Simulation summary

Q: What does transition-state theory on ωB97M-V//r2SCAN+rVV10 give for the reaction F* + HfCl4 → Cl* + HfFCl3 on fluorine-functionalized amorphous Al2O3 at a coverage of 7.2 F/nm² (lateral cell area 1.11 nm², under 10 Pa of gas) (remark: not checked against measurements; one patch of a glass that a learned potential made; other bonds change too; the slab has a lower form; with estimated vibrations)?
A: The k_B T² d ln k_des/dT for the gaseous product at 250 °C is 1.56 eV and the lg(k_des/s⁻¹) for gaseous product desorption, T = 250 °C is 3.3.

Task: estimate the transition-state theory on r2SCAN+rVV10 result for the reaction Mo(cht)(CO)3 → Mo(cht)(CO)2* + CO (Mo(cht)(CO)3 = tricarbonyl(cycloheptatriene)molybdenum) on β-Si3N4(0001) with 6.0 OH/nm² and 6.0 NH/nm² (lateral cell area 1.50 nm², under 10 Pa of gas) (remark: not checked against measurements; the slab has a lower form).
Answer: k_B T² d ln k_des/dT for the gaseous product at 250 °C 0.09 eV, log10 of the frequency factor for desorption of the gaseous product in s⁻¹ at 250 °C 13.6 and lg(k_des/s⁻¹) for gaseous product desorption, T = 250 °C 12.7

Q: What does transition-state theory on optB88-vdW//r2SCAN+rVV10 give for the reaction Ru(C5H5)* + H2 → RuH* + CpH on amorphous SiO2 with 4.1 OH per nm², carrying the product of O-H* + RuCp2 → O-Ru(C5H5)* + CpH (lateral cell area 1.45 nm², under 10 Pa of gas) (remark: not checked against measurements; one patch of a glass that a learned potential made; the precursor's own reaction is doubtful; the slab has a lower form)?
A: The k_B T² d ln k_des/dT for the gaseous product at 250 °C is 3.90 eV and the lg(k_des/s⁻¹) for gaseous product desorption, T = 250 °C is -18.9.

Q: What does transition-state theory on r2SCAN+rVV10 give for the reaction O-H* + MoO2Cl2 → O-MoO2Cl* + HCl on hydroxylated (-111) surface of monoclinic HfO2 with terminal and bridging OH coverages of 2.3 and 2.3 nm⁻², respectively (lateral cell area 1.31 nm², under 10 Pa of gas) (remark: not checked against measurements; with estimated vibrations)?
A: The k_B T² d ln k_des/dT for the gaseous product at 250 °C is 0.35 eV, the log10 of the frequency factor for desorption of the gaseous product in s⁻¹ at 250 °C is 15.1 and the lg(k_des/s⁻¹) for gaseous product desorption, T = 250 °C is 11.7.

Task: estimate the transition-state theory on HSE06-D3(BJ)//r2SCAN+rVV10 result for the reaction O-H* + MoO2Cl2 → O-MoO2Cl* + HCl on hydroxylated m-ZrO2(-111) surface (4.5 bridging OH/nm²) (lateral cell area 1.33 nm², under 10 Pa of gas) (remark: not checked against measurements).
Answer: k_B T² d ln k_des/dT for the gaseous product at 250 °C 0.63 eV and lg(k_des/s⁻¹) for gaseous product desorption, T = 250 °C 9.3

Q: What does transition-state theory on r2SCAN+rVV10 give for the reaction Mo(CO)6 → Mo(CO)5* + CO on F-terminated TiN(111) (a full F monolayer on the sites of the next N layer) (lateral cell area 0.93 nm², under 10 Pa of gas) (remark: not checked against measurements)?
A: The k_B T² d ln k_des/dT for the gaseous product at 250 °C is 0.09 eV, the log10 of the frequency factor for desorption of the gaseous product in s⁻¹ at 250 °C is 13.9 and the lg(k_des/s⁻¹) for gaseous product desorption, T = 250 °C is 13.0.